Computed values

CsRb4Br5 (Immm), (001) surface, 12.2 Å film | LDA | E_vac − E_CBM: 2.02 eV